DFT results

Crystal; Space group; Theory; Remark; E_mix (ref. Cs2WOBr5 and Cs2WOCl5, both I4mm) [meV atom⁻¹]
Br2Cl3Cs2OW; Fmm2; SCAN+rVV10; doubtful: it includes the strain energy of another functional's geometry; 0.415